{"formula": "diffusion of the interstitial Cu along the (10-12) twin boundary in WC-type TaN", "xc": "DFT (PBEsol)", "remark": "not checked against measurements; a path might leave an antisite behind", "migration barrier along the easiest direction, referenced to bulk [eV]": -3.70, "migration barrier in the easiest direction minus the bulk's, plus the segregation energy [eV]": -8.76}
{"formula": "diffusion of the B interstitial or interstitialcy along the Σ5 (310)[001] symmetric tilt grain boundary in diamond-cubic Si", "case": "charge 0", "xc": "HSE06 hybrid DFT", "remark": "not checked against measurements; a filled level lies in the conduction band, so the defect's own charge may not be the cell's", "migration barrier along the easiest direction, referenced to bulk [eV]": 0.53, "migration barrier in the easiest direction minus the bulk's, plus the segregation energy [eV]": -0.60}
{"formula": "Σ3 (111)[1-10] symmetric tilt grain-boundary diffusion of the substitutional S–vacancy pair, vacancy on Al sites, in CsCl-type RuAl", "xc": "RPBE", "remark": "not checked against measurements; a path might leave an antisite behind; the defect's lowest form includes an antisite, and might come apart; not relaxed in its magnetic state; a lower path may exist", "migration barrier along the easiest direction, referenced to bulk [eV]": -1.07, "migration barrier in the easiest direction minus the bulk's, plus the segregation energy [eV]": -2.62}
{"formula": "diffusion of the Si self-interstitial along the coincidence interface of B20 CoSi(001) with bcc Ta(110)", "case": "6:15 surface cells in registry, relative rotation 1°, tantalum strained by 2.7% and -3.2%", "xc": "RPBE", "remark": "the same calculation in r2SCAN missed its lab check; an idealized interface; not relaxed in its magnetic state; the defect's lowest form includes an antisite, and might come apart; the interface was relaxed in a higher electronic state", "migration barrier along the easiest direction, referenced to bulk [eV]": 0.85, "migration barrier in the easiest direction minus the bulk's, plus the segregation energy [eV]": -3.36}
{"formula": "diffusion of the pair of substitutional P and a vacancy on Ni sites along the (011) twin boundary in MnP-type NiSi", "xc": "DFT (PBEsol)", "remark": "not checked against measurements; a path might leave an antisite behind; the defect's lowest form includes an antisite, and might come apart", "migration barrier along the easiest direction, referenced to bulk [eV]": -0.36, "migration barrier in the easiest direction minus the bulk's, plus the segregation energy [eV]": -0.87}